{"formula": "AuRu2Sc3", "sg": "P4/mmm, no. 123", "xc": "HSEsol", "atomic volume [Å3/atom]": 16.7}